Calculated properties

We ran optB88-vdW//rev-vdW-DF2 on the reaction Ru(EtCp)2* → Ru(EtCp)* + (EtCp)* on Ru(0001) precovered with 1.3 (EtCp) per nm² (surface cell area 1.59 nm²) (remark: the same calculation in rev-vdW-DF2 missed its lab check on clean surfaces' barriers; the clean surface's value is doubtful; DFT didn't follow the whole path) and found that its transition-state energy relative to that on the clean surface, both referenced to the gas phase is 0.02 eV.
We ran optB88-vdW//rev-vdW-DF2 on the reaction Ir(acac)3* → Ir(acac)2* + acac* on Ir(111) precovered with 1.9 acac per nm² (1.61 nm² cell, acac: acetylacetonate) (remark: the same calculation in rev-vdW-DF2 missed its lab check on clean surfaces' barriers; the barrier may be too high, as the path starts above the reactants' lowest state; the clean surface was searched harder than the layer; DFT didn't follow the whole path; it binds differently on the clean surface; the clean surface's value is doubtful) and found that its transition-state energy relative to that on the clean surface, both referenced to the gas phase is 1.71 eV.
When the reaction MoCp(CO)2(NO)* → Mo(cyclo[CCHCHCHCH])(CO)2(NO)* + H* on Mo(110) precovered with 1.7 (Cp) per nm² (1.75 nm² cell) is calculated with rev-vdW-DF2 (remark: this method missed its lab check on clean surfaces' barriers; the barrier may be too high, as the path starts above the reactants' lowest state; the clean surface's value is doubtful), the transition-state energy relative to that on the clean surface, both referenced to the gas phase is 0.17 eV.
When the reaction Ni(acac)2* → Ni(CH3C(O)CHC(CH2)O)(acac)* + H* on Ni/Si-terminated NiSi(111) precovered with 2.6 Si per nm² (1.54 nm² cell, acac: acetylacetonate) is calculated with RPBE//rev-vdW-DF2 (remark: it binds differently on the clean surface), the transition-state energy relative to that on the clean surface, both referenced to the gas phase is 1.26 eV.
We ran RPBE//rev-vdW-DF2 on the dissociation of MoO2* into MoO* and O* on the Si-terminated (112) surface of tetragonal MoSi2 precovered with 12.1 O atoms/nm² (surface cell area 1.24 nm²) (remark: the layer has a lower arrangement that the search missed; the surface itself rearranges; the layer rearranges into a higher form than its reference, and a lower one may exist; may include a further rebuilding of the surface; the clean surface was searched harder than the layer) and found that its transition-state energy relative to that on the clean surface, both referenced to the gas phase is 1.67 eV.
We ran RPBE//rev-vdW-DF2 on the reaction Rh(C2H4)2(Cp)* → Rh(C2H4)(Cp)* + C2H4* on Rh(111) precovered with 10.2 O per nm² (surface cell area 1.57 nm²) (remark: it binds differently on the clean surface) and found that its transition-state energy relative to that on the clean surface, both referenced to the gas phase is -0.82 eV.
We ran optB88-vdW//rev-vdW-DF2 on the reaction Al(Me-amd)* → Al* + Me-amd* on Al-terminated θ-CuAl2(001) precovered with 8.2 N per nm² (1.46 nm² cell, Me-amd: N,N'-dimethylacetamidinate) (remark: the same calculation in rev-vdW-DF2 missed its lab check on clean surfaces' barriers; the saddle has no imaginary mode on a rigid slab; the surface itself rearranges; the search may have missed a lower arrangement of the layer; may include a further rebuilding of the surface; the barrier may be too low, as DFT didn't follow the whole path; DFT didn't follow the whole path; it binds differently on the clean surface) and found that its transition-state energy relative to that on the clean surface, both referenced to the gas phase is 0.47 eV.
When the reaction H2* → 2 H* on Si-terminated CoSi2(111) precovered with 16.1 Si per nm² (1.12 nm² cell) is calculated with RPBE//rev-vdW-DF2 (remark: the clean surface was searched harder than the layer; the clean surface's value is doubtful; it binds differently on the clean surface), the transition-state energy relative to that on the clean surface, both referenced to the gas phase is 0.23 eV.